Formula	Symmetry	Case	Theory	Remark	Result
loss of one N atom from adsorbed N2O to the Mo(110) surface, leaving NO* and N*, at a CH2CHCHCH2 precoverage of 1.8 per nm²	-	in-plane cell area 1.12 nm²	rev-vdW-DF2	this method missed its lab check on clean surfaces' barriers; the layer rearranges into a higher form than its reference, and a lower one may exist; an adsorbed state may be short-lived; it may split as it lands; the layer has a lower arrangement that the search missed	energy barrier for the surface reaction from the adsorbed initial state 0.43 eV
Ge-Si bond oxidation by H2O2 + HCl in water (SiGe, cluster model Ge(SiH3)2(OH)-SiH3)	-	3 further explicit H2O molecules, [etchant] 1 M, preassociated, alternative path, multistep oxidation pathway	r2SCAN-D4/SMD//B3LYP-D4	this method missed its lab check; ωB97M-V's barriers for Ge and SiGe are far above those from measured etch rates	Gibbs free energy barrier at 25 °C (largest rise from the reactants or any preceding minimum) 64.7 kJ/mol
Ir(111) surface step HCOOH(a) → HCOO(a) + H(a) (1.9 MeCp/nm² preadsorbed)	-	in-plane cell area 1.61 nm²	RPBE//rev-vdW-DF2	the clean surface's cell may differ in width	change in transition-state energy from the clean surface, with both energies relative to the gas 0.04 eV
Co(CO)4 adsorbed on (110)-oriented, Al/Co-terminated CoAl after predeposition of 14.3 Al atoms per nm²	-	in-plane cell area 0.91 nm²	rev-vdW-DF2	-	shortest Co-Al distance (adsorbate Co, surface Al) 2.44 Å; d_max(Co-C) within the adsorbate 1.78 Å; d_max(C-O) within the adsorbate 1.16 Å
amorphous Ga2O3	-	O atom (bonded to 3 Ga at 1.84 to 2.13 Å) (the higher in coupling of 2 such), defect-free, quenched sample 7	r2SCAN meta-GGA	such values missed their lab check; a learned potential made the glass	¹⁷O C_Q 5.11 MHz; quadrupole asymmetry parameter η 0.30
free-standing (001) slab of polar orthorhombic (Pca21) Hf0.5Zr0.5O2 with 3 cation layers	-	polar axis along c, alternating Hf and Zr planes, 1 OH⁻ adsorbed on the positive surface and 1 H⁺ on the negative surface per 26 Å² cell	PBEsol on r2SCAN+rVV10 geometries	not checked against measurements; the bare film is only metastable	energy of reaction of the pristine film with H2O, per charge pair formed on its faces (negative if exothermic) -3.255 eV
carbon-doped oxide (SiCOH) with one CH3 for every three Si (amorphous Si30C10O55H30 model)	-	reaction Si-CH3 + H2S → Si-SH + CH4 of one molecule with one Si-CH3 bond, one bond selected for low E_TS, r = 1.84 Å, θ(Si–C–X) = 111°/111°/111°, nearest neighbors of attacked Si: 3 O and 1 C, of leaving C: 3 H and 1 Si	PBE0-D3(BJ) on r2SCAN+rVV10 geometries	the same calculation in r2SCAN+rVV10 missed its lab check on reaction energies; the glass is a bond-switching model	ΔE_rxn (vs. free molecule + empty glass, by-product removed to the gas phase, negative = favourable) -0.65 eV
glassy phosphosilicate network of composition Si32P4O74 with 0.125 P atoms per Si	-	reaction P=O + HCl → P(Cl)-OH of one molecule with one P=O bond, one reacting P=O bond (1.45 Å, chosen for a low TS), attacked P center bonded to 4 O in all, the bond's O to 1 P	r2SCAN+rVV10	the glass is a bond-switching model	ZPE correction to the energy of the reactant complex (relative to the isolated molecule and pristine glass) 0.07 eV; ZPE-corrected minus uncorrected reaction energy (both measured from the free gas and the empty glass) 0.16 eV
p(2×1)-O/W(110) (0.5 ML, threefold hollow)	-	surface W atom (bonded to O and 10 W, and to N of the adsorbate; 1.0 Å below the adsorbate-free surface's top heavy atom) beside the adsorbed product of the step SiMe3(NMe2) → SiMe3* + NMe2*, areal coverage of 0.88 per square nanometer	r2SCAN ΔSCF on r2SCAN+rVV10 geometries	its lab check passed, but had no case like this; the product may have lower forms	W 4f7/2 binding energy (referenced to the Fermi level, calibrated to one measured line) 31.67 eV; W 4f7/2 binding energy shift relative to the substrate peak 0.28 eV; initial-state contribution to the W 4f7/2 core-level shift relative to the substrate peak 0.37 eV; W 4f7/2 core-level shift from the substrate line (final-state part only) -0.09 eV
ordered ZnSe0.25S0.75	P-43m, #215	Na on the Zn site, atomically ordered alloy	DD-RSH-CAM	a charge may not be stable; a lower state may be missing; a further charge may be stable; this method missed its lab check	most positive stable charge state 3 e
Ga-substituted ZnO in the rocksalt structure (cation-site occupancy: 4.17% Ga, 2.08% compensating vacancies)	-	zero pressure, one Zn45Ga2O48 SQS	HSE06 on r2SCAN+rVV10 geometries	the same calculation in r2SCAN+rVV10 missed its lab check	total energy difference with respect to the wurtzite phase 235.6 meV per formula unit
defect complex of Mg_Ga and H near the interface of amorphous HfO2 on amorphous InGaZnO4	-	z = 3.1 Å into amorphous InGaZnO4, with z = 0 at interface 1	HISS	one site in one model; not checked against measurements	energy gain on capture of a free H atom (positive if bound) without change of the charge state +1 3.34 eV; energy gain on capture of a free H atom (positive if bound) without change of the charge state 0 5.15 eV